Calculated properties

According to r2SCAN+rVV10 on rescaled rev-vdW-DF2 geometries, Si in place of one Al atom 4.0 Å below the Al-terminated Al3Ta(110) surface (remark: the same calculation in rev-vdW-DF2 missed its lab check on pure metals) has a substitution energy of Si for Al relative to bulk Si and bulk Al of 0.17 eV.